Simulation summary

| Crystal | Symmetry | Case | Theory | Remark | Result | measured |
|---|---|---|---|---|---|---|
| monoclinic CoNiGeSi | P2$_1$/m, No. 11 | - | DFT (LDA) | - | electronic density of states near the Fermi level (within about 0.2 eV) 0.409 states/eV per atom | - |
| rhombohedral FeCo | R$\bar{3}$m, No. 166 | - | DFT-PBEsol | doubtful | electronic density of states near the Fermi level (within about 0.4 eV) 0.739 states/eV per atom; degree of spin polarisation around E$_F$ -57.39 % | - |
| hexagonal MgY$_2$C$_2$ | P$\bar{6}$m2, No. 187 | gold substitutional on magnesium, 1 in 7 | DFT-PBEsol | - | a-axis length 3.710 Å; unit-cell parameter c 7.467 Å; ⟨d⟩ from the doped site to its 3 NNs 2.103 Å; per-atom volume change ΔV/V$_0$ -0.485 % | - |
| hexagonal Mg$_5$Pb | P$\bar{6}$2m, No. 189 | zinc substitutional on magnesium (next to 10 Mg and 2 Pb), 1 in 30 | optB88-vdW | doubtful: it includes the strain energy of another functional's geometry | substitutional energy 0.12 eV | - |
| orthorhombic NiSi | Pnma, No. 62 | - | DFT (LDA) | doubtful: it includes the strain energy of another functional's geometry | E$_{form}$ -0.57 eV atom⁻¹ | formation enthalpy = -20.6 kcal/mol (298 K) |
| orthorhombic Ni$_2$Si(100) slab | Pnma, No. 62 | 7.5 Å film | DFT-r2SCAN | - | electronic density of states near the Fermi level (within about 0.2 eV) 0.613 states/eV per atom | - |
| sulvanite (Cu$_3$VS$_4$) | - | molybdenum substitutional on vanadium, 1 in 4 | DFT-PBE | - | M$_{tot}$ per cell 1.001 μB; largest single-site spin moment (m$_{max}$) 0.455 μB | - |
| hexagonal Ge(0001) slab | P6$_3$/mmc, No. 194 | 12.0 Å film | vdW-DF2 | doubtful | electronic density of states near the Fermi level (within about 0.2 eV) 0.452 states/eV per atom | - |
| monoclinic Pt$_3$S$_2$Se$_4$ | C2/m, No. 12 | freestanding sheet, 2 layers | PBE0 | - | ionization energy 5.72 eV | - |
| rhombohedral CdZnTe$_2$ | R3m, No. 160 | silver substitutional on zinc, 1 in 7 | DFT (LDA) | doubtful: it includes the strain energy of another functional's geometry | substitutional energy 1.08 eV | - |
| tetragonal InBi | P4/nmm, No. 129 | tin substitutional on bismuth, 6.25% Sn | DFT-PBEsol | - | electronic density of states near the Fermi level (within about 0.4 eV) 0.394 states/eV per atom | - |
| KLuF4 | R-3m | - | optB88-vdW | - | calculated E$_g$ 6.55 eV | - |